DFT results

Calculations on the (110) face of N1 Nb3 Os1 [Im-3] with r2SCAN meta-GGA yield a surface energy of 2.2 J/m².

Calculations on the (112) surface of SrZnF4 [I41/a] with r2SCAN meta-GGA yield a surface energy of 0.6 J/m².

With r2SCAN+rVV10, we obtain for the (001) face of Ge1 Mn2 Te4 [Pnma] (remark: perhaps lowered by a distortion) a surface energy of 0.5 J/m².

Calculations on the (001) face of Al2 N1 Ti6 [I4/mmm] with r2SCAN meta-GGA yield a surface energy of 1.9 J/m².

Calculations on the (100) face of Ag1 F8 In1 Zr1 [Cc] with r2SCAN meta-GGA yield a surface energy of 0.4 J/m².

With r2SCAN meta-GGA, we obtain for the (10-1) surface of Ta4NbRe5 [Pm] a surface energy of 3.2 J/m².

With r2SCAN meta-GGA, we obtain for the (001) surface of Pd2IrTe3 [Pnma] a surface energy of 0.5 J/m².

With r2SCAN meta-GGA, we obtain for the (103) face of Ir2 Nb3 Pt6 W1 [Pmm2] a surface energy of 2.4 J/m².

Calculations on the (102) face of Ag1 B1 Be1 Cd1 S4 [I-4] with r2SCAN+rVV10 yield a surface energy of 0.6 J/m².

Calculations on the (10-11) face of C3 Mo2 Tc2 [P-6m2] with r2SCAN meta-GGA yield a surface energy of 3.3 J/m².

Calculations on the (160) face of Co1 Se4 Zn3 [Pmc2$_{1}$] with r2SCAN meta-GGA yield a surface energy of 0.4 J/m².

With r2SCAN+rVV10, we obtain for the (20-1) surface of GdBi7In8S24 [Cm] a surface energy of 0.4 J/m².